Simulation summary

DFT-r2SCAN gives a Ga atom (bonded to 4 O; 3.95 Å from the defect) at an O vacancy holding one H (charge -1; as H on metal; the missing O was bonded to 2 In and 1 Ga; nearest metals Ga at 1.9 Å, In at 2.3 Å, In at 2.5 Å, In at 3.6 Å and Ga at 3.7 Å) in amorphous In-Ga oxide (In:Ga = 1:1) (remark: not checked against measurements; a learned potential made the glass; it may ionize in a larger cell; metals trap two of the electrons, and in HSE06 such forms are almost never as stable as charge +1; without the cell's charged background, about 0.2 eV higher per unit of positive charge; with the core hole its sign may differ) a Ga 1s binding energy shift in the initial-state approximation, relative to the Ga mean in the pristine film of 0.07 eV and an initial-state contribution to the Ga 1s binding energy shift, referenced to the same atom with no defect present of -0.11 eV.
TASK gives C on O's site near the interface of amorphous HfO2 on amorphous InGaZnO4 (0.9 Å into the amorphous InGaZnO4 from interface 1) (remark: one site in one model; includes a wider rearrangement of the stack; its depth differs with its charge; the same calculation in HSE06 missed its lab check) a +6/+4 trap level above the valence band edge of amorphous InGaZnO₄ of 1.00 eV.
LAK on r2SCAN geometries gives a Ga atom (bonded to 4 O; 2.52 Å from the defect) at an O vacancy holding two H (charge +2; as one H on metal and a hydroxyl; the missing O was bonded to 2 Ga; nearest metals Ga at 1.8 Å, Ga at 2.0 Å, Ga at 2.7 Å, In at 3.3 Å and In at 3.5 Å) in amorphous In-Ga oxide (In:Ga = 1:2) (remark: such values missed their lab check; a learned potential made the glass) a ⁷¹Ga quadrupole coupling C_Q (eQV_zz/h) of -19.9 MHz.
B3LYP-D4/C-PCM predicts that the third transition state in the aqueous cleavage of the Si-Si bond of Si(NH2)3-SiH3 (a cluster model of silicon-rich nitride) by OH⁻ (3 further explicit waters, etchant at 1 mol/L, associative path; at this point: H transfer) has a length of the Si–Si bond to the leaving group of 4.178 Å and an absolute value of the imaginary frequency of 1157 1/cm.
DFT-r2SCAN gives an O atom (bonded to 3 Ga at 1.86 to 1.88 Å) (the highest in coupling of 3 such) in non-crystalline In-Ga oxide of metal composition In:Ga = 1:5 (undefected host, quenched structure no. 4) (remark: such values missed their lab check; a learned potential made the glass) a C_Q(¹⁷O) of 6.67 MHz and a η_Q of 0.22.
ωB97X-D3(BJ) predicts that the gas-phase protolysis Mo((CH3)3CN)2Cl2 + HI → Mo((CH3)3CN)2ClI + HCl has an entropy change from separated reactants to the transition state on the singlet potential energy surface at 298 K and 1 bar of -146.9 J/(mol K) and a vibrational zero-point component of Δ‡H on the singlet PES referenced to the separated reactants of -2.3 kJ mol⁻¹.
PBEsol + harmonic transition-state theory on rescaled r2SCAN geometries and vibrations gives Ar hopping between interstitial positions in ZrSi₂ (Cmcm, No. 63) (kick-out configuration with Ar in place of Si at the energy minimum, transport along the fastest axis [100]) (remark: not checked against measurements; the small cell strains the saddle, raising its energy; one saddle of the network is mostly a move of host atoms, with an assumed prefactor; most of the impurity would be trapped at vacancies, so a measured diffusivity would be lower; reaching this path from the most stable site may cost more) a base-10 logarithm of the diffusivity D (m²/s) at 100 °C of -17.6, a base-10 logarithm of the diffusivity D (m²/s) at 400 °C of -12.9, a base-10 logarithm of the diffusivity D (m²/s) at 800 °C of -10.8, an effective activation energy of diffusivity, −k_B d(ln D)/d(1/T), at 400 °C of 0.77 eV and a log10 D_0 (D_0 in m²/s, T = 400 °C) of -7.1.
LAK on r2SCAN geometries predicts that an In atom (bonded to 6 O; 3.94 Å from the defect) at an O vacancy (charge +2; the missing O was bonded to 1 In and 4 Zn; nearest metals Zn at 2.0 Å, Zn at 2.1 Å, Zn at 2.3 Å, In at 2.4 Å and Zn at 3.0 Å) in amorphous In-Zn oxide (In:Zn = 1:3) (remark: such values missed their lab check, which had only other elements; a learned potential made the glass; includes a lasting rearrangement of the glass) has a ¹¹⁵In nuclear quadrupole coupling constant (C_Q) of 98 MHz.
harmonic transition-state theory on optB88-vdW//rev-vdW-DF2 gives the surface reaction Pt(CH₂CHCH₂)₂* → Pt(CH₂CHCH₂)(CH₂CHCH)* + H* over PtSi(011), Si-terminated, axes b < a < c, with a preadsorbed Cl density of 5.7 per nm² (supercell area of 1.58 nm²) (remark: the same calculation in rev-vdW-DF2 missed its lab check on clean surfaces' barriers; the layer rearranges into a higher form than its reference, and a lower one may exist; the barrier may be too low, as DFT didn't follow the whole path; may be too fast, as any rise to the separated fragments isn't counted) a log10 k_fwd (s⁻¹) at 200 °C of 4.4, a log10 k_fwd (s⁻¹) at 300 °C of 5.9, a log10 k_fwd (s⁻¹) at 400 °C of 6.9 and a log10 of the reactive uptake coefficient at 300 °C, excluding site blocking by the layer of -7.0.
r2SCAN+rVV10 gives the Arᵢ defect in CdI2-type HfS₂ a net atomic charge of Ar from Bader analysis, defect charge state +2 of -0.02 e and a net atomic charge of Ar from Bader analysis, defect charge state 0 of -0.04 e.
rev-vdW-DF2 gives the reaction cyclo[C(CH3)N(CH3)SiH2N(CH3)]* → cyclo[C(CH3)N(CH3)SiHN(CH3)]* + H* on Ni/Si-terminated NiSi(010) (axes b < a < c) (remark: this method missed its lab check) a reaction barrier measured from the adsorbed reactant of 0.25 eV.
ωB97X-D3(BJ) gives the Rh(CH₂CHCH₂)₃ + GeH₄ → RhH(CH₂CHCH₂)₂ + GeH₃CH₂CHCH₂ TS (ligand exchange, gas phase) (on the singlet potential energy surface) an absolute value of the imaginary frequency of 137 1/cm, a rhodium–germanium interatomic distance for the additional bond joining the reactants of 2.65 Å, a Rh-Ge Mayer bond order (extra bond between the reactants) of 0.40 and a Σq_Hirshfeld (atoms of reactant 1) of 0.06 e.
binary-encounter-Bethe (BEB) theory on G0W0 levels//ωB97X-D3(BJ) gives gaseous B(NMe2)2 (name: bis(dimethylamido)boron) (remark: not checked against measurements) a total ionization cross section at an incident electron energy of 50 eV of 18.3 Å², a total ionization cross section at an incident electron energy of 70 eV of 19.3 Å², a total ionization cross section at an incident electron energy of 100 eV of 18.7 Å², a total ionization cross section at an incident electron energy of 200 eV of 14.7 Å², a total ionization cross section at an incident electron energy of 500 eV of 8.60 Å² and a total ionization cross section at an incident electron energy of 1000 eV of 5.20 Å².
HSE06 ΔSCF predicts that an O atom (bonded to 2 Al at 1.74 to 1.79 Å with an angle of 116°; 3.2 Å from the defect's centre; 3.1 Å into the amorphous Al2O3 from the interface at the Si face (0001) of 4H-SiC) at an O vacancy (charge 0; 2.9 Å into the amorphous Al2O3 from the interface at the Si face (0001) of 4H-SiC) in a stack of Al₂O₃/4H-SiC(0001) stack (remark: atoms' shifts narrowly missed their lab check; one small model of the interface) has an O 1s core-level shift relative to the same atom in the defect-free structure of -0.06 eV.
TASK gives a single aluminum vacancy near the interface of fully strained Al₀.₂₅Ga₀.₇₅N on (0001)-oriented GaN (3.5 Å into Al₀.₂₅Ga₀.₇₅N from interface 2, the N-polarity (0001̄) surface of GaN adjoining Al₀.₂₅Ga₀.₇₅N, 4 N first neighbours) (remark: one site in one model; the same calculation in HSE06 missed its lab check) a Fermi level position above the GaN VBM where the stable charge state changes between 0 and -1 of 0.87 eV, a Fermi level position above the GaN VBM where the stable charge state changes between -1 and -2 of 1.28 eV and a Fermi level position above the GaN VBM where the stable charge state changes between -2 and -3 of 1.67 eV.
r2SCAN ΔSCF on r2SCAN+rVV10 geometries gives an N atom (in C11H24N3Zr; bonded to H, 2 C and Zr) of reacted ZrCp(NMe2)3 (turned into C11H24N3Zr (with H from the slab, on O)) on β-Si₃N₄ (0001) with surface densities of 6.0 nm⁻² for OH and 6.0 nm⁻² for NH (adsorption density 0.67 nm⁻²) (remark: not checked against measurements; the surface is metastable, as it has a lower form; other products may be lower) a N 1s chemical shift relative to N bonded to 2 C and Zr in gaseous cyclopentadienyltris(dimethylamido)zirconium, averaged over 3 such atoms of 2.32 eV, an initial-state part of the N 1s shift (relative to N bonded to 2 C and Zr in gaseous ZrCp(NMe2)3, a mean over 3 such atoms) of 2.50 eV and a final-state (screening) part of the N 1s shift (relative to N bonded to 2 C and Zr in gaseous ZrCp(NMe2)3, a mean over 3 such atoms) of -0.18 eV.
DFT-r2SCAN gives the (111) surface of AlSb (F-43m) (21.4 Å slab, with a stepped cut in a cell of 8.73 × 8.73 Å at 60°, on one of the slab's two faces, for the Sb atom 0.10 Å below the outermost atom) (remark: the clean faces are a reconstruction, which may need heat to form; may depend on the slab's thickness) a QTAIM atomic charge of -1.72 e and a shortest antimony-aluminum distance of 2.715 Å.
r2SCAN with half a core hole gives an O atom (neighbours In at 2.09 Å (which has 4 O), In at 2.15 Å (6 O), In at 2.16 Å (3 O); 2.3 Å from the defect) at an O vacancy (charge 0; the missing O was bonded to 2 In and 2 Zn; nearest metals In at 1.7 Å, Zn at 2.2 Å, In at 2.4 Å, Zn at 2.6 Å and Zn at 3.3 Å) in non-crystalline In-Zn oxide of metal composition In:Zn = 2:1 (1 eV line broadening, absolute energy scale set by the measured peak of ZnO) (remark: not checked against measurements; a learned potential made the glass) an O K-edge XANES peak height (absolute cross section, peak 1 of 3) of 1.14 Mb, an O K-edge XANES peak height (absolute cross section, 2nd of 3 peaks) of 0.75 Mb and an O K-edge absorption cross section at the 3rd of 3 peaks of 0.61 Mb.
HISS gives the C_Si defect near the polar-face SiO₂/4H-SiC interface (1.3 Å into the amorphous SiO2 from interface 2, the C face, (000-1), of 4H-SiC against SiO2, at a site bonded to 4 O, Fermi level at the VBM of 4H-SiC, against graphite and Si) (remark: one site in one model; not checked against measurements) a formation energy (q = +2) of 6.26 eV, a formation energy (q = +1) of 6.61 eV and a formation energy (q = 0) of 6.73 eV.
DFT-HSE06 predicts that La_Hf–Zr_Hf in monoclinic HfO₂ (charge +2, spin 3/2, about C1 symmetry, nucleus: O with 3 Hf at 2.13 to 2.28 Å and 1 O at 2.37 Å, with the most spin) has a smallest-magnitude principal value of the ¹⁷O hyperfine tensor of 25.1 MHz, a ¹⁷O HFC principal value A_ii (second largest in magnitude) of 25.2 MHz, a ¹⁷O HFC principal value A_ii (greatest in magnitude) of -95.6 MHz and a core contribution to the ¹⁷O Fermi contact term of 34.2 MHz.
HSE06 on r2SCAN geometries gives an H atom (of a hydroxyl; nearest O at 1.013 and 1.49 Å; its O has Zn at 1.98 Å (which has 4 O), In at 2.17 Å (6 O), Zn at 2.19 Å (5 O)) at interstitial H (charge +1; as a hydroxyl; nearest metals Zn at 2.4 Å, Zn at 2.5 Å, In at 2.5 Å, Ga at 2.7 Å and In at 2.7 Å) in a-In–Ga–Zn–O with cation ratio In:Ga:Zn = 2:1:3 (remark: such values missed their lab check, which had only other elements; a learned potential made the glass; includes a lasting rearrangement of the glass) an electric quadrupole coupling constant C_Q of the ²H nucleus of 0.157 MHz and a η_Q of 0.13.
HISS gives N on O's site near the interface of SiO2 on Si(001) (1.3 Å into the amorphous SiO2 from interface 2, at a site bonded to 2 Si) (remark: one site in one model; includes a wider rearrangement of the stack; the same calculation in HSE06 missed its lab check) an effective electron correlation energy, U_eff, of the defect in charge state 0 of 0.50 eV.
B2GP-PLYP-D3(BJ)//ωB97X-D3(BJ) predicts that the gas-phase dissociation Sc(NH2)(OiPr)2 → Sc(OiPr)2 + NH2 (remark: not checked against measurements) has a bond dissociation energy at 0 K of 4.22 eV.
DFT-r2SCAN predicts that Si₃Ge (space group P-4m2) in which Se replaces 6.25% of the Ge atoms (7.5×10²⁰ cm⁻³) (ordered alloy host, periodically repeated neutral impurities of -42m point symmetry, r2SCAN lattice of the dopant-free host) (remark: not checked against measurements) has an avg. NN bond length at the Se atom of 2.550 Å, a deviation of the selenium position from the ideal site of 0.00 Å and an average bond length of the replaced host atom before doping of 2.396 Å.
r2SCAN molecular dynamics predicts that one impact of a neutral 25 eV Ar atom on TiN(100) surface without adsorbates (normal incidence, impact line 1.08 Å from a top N atom and 1.12 Å from a Ti atom 0.2 Å below the top, slab at 0 K) (remark: not checked against measurements; one trajectory, not a mean) has a kinetic energy E_k of Ar after scattering from the surface of 3.09 eV, a fraction of incident energy retained by the reflected Ar of 12.3 %, an exit angle of the scattered Ar from the surface normal of 17 deg and a θ_scat of reflected Ar (measured from the incident direction) of 163 deg.
rev-vdW-DF2 predicts that the reaction HCOOH* → HCO* + OH* on Ir(211) precovered with 1.6 (EtCp) per nm² (1.82 nm² cell) (remark: not checked against measurements) has a ΔE_rxn (species adsorbed separately) of -0.85 eV.
ωB97M-V//r2SCAN+rVV10 predicts that the reaction Hf* + 4 F* + 2 Hacac(g) → Hf vacancy + HfF2(acac)2(g) + 2 HF(g) at a top Hf atom (originally bonded to 6 F) on HfF4(-111) (1.78 nm² cell) (remark: r2SCAN+rVV10 missed its lab check on which materials etch) has an energy change of the overall reaction per etched atom of 2.19 eV.
DFT-PBEsol predicts that perovskite CaTiO₃ with 1 substitutional W_Ti and 1 V_Ca in 8 formula units (lowest-energy configuration found, zero stress, space group P1, pseudocubic axes with a ≤ b ≤ c) (remark: not checked against measurements; the perovskite cell's tilts and polarity may come from its cation order; includes local shifts around the defects) has a mean polar displacement Δ_Ti along a of 0.040 Å, an average polar displacement of Ti along b of 0.035 Å and an avg. Ti polar shift ∥ c of 0.065 Å.
DFT-HSE06 predicts that In on Hf's site near the interface of amorphous HfO2 on amorphous InGa3Zn2O8 (0.6 Å into the amorphous HfO2 from interface 2, at a site bonded to 6 O) (remark: one site in one model; includes a wider rearrangement of the stack; involves a charge at which the stack's own anions bond to each other; not converged with the cell's size; this method missed its lab check) has an effective electron correlation energy, U_eff, of the defect in charge state 0 of -1.31 eV.
DFT-r2SCAN gives Mn_Ga–Nᵢ in wurtzite GaN (charge -1, Cs symmetry, local vibrational mode: the 2nd highest of 3) (remark: may lie within the host's longitudinal optical band) a harmonic ¹⁴N → ¹⁵N isotope shift for the defect N atom of -9.5 1/cm and a harmonic mode shift Δν on ¹⁵N labelling of one ¹⁴N site 1.43 Å away from the defect N of -9.6 1/cm.
DFT-HSE06 gives the Sbᵢ defect in monoclinic ZrO₂ (minimum-energy geometry along the jump path) (remark: a rival form or path lies close; not checked against measurements) a minimum principal component of the elastic dipole tensor, charge state -1, Fermi level at the valence band maximum (positive for expansion) of 23.1 eV, an intermediate principal value of the elastic dipole tensor (positive = expansive) for charge state -1, Fermi level at the VBM of 24.8 eV and a largest principal value of the elastic dipole tensor in charge state -1 with the Fermi level at the VBM (positive for lattice expansion) of 29.4 eV.
DFT-HSE06 gives Cl_Se–O_Se in 2H-WSe₂ (2H polytype, at the measured lattice, charge +1, C3v symmetry, local vibrational mode: the 3rd highest of 4) (remark: may lie within the host's longitudinal optical band) a harmonic vibrational wavenumber of 326 1/cm.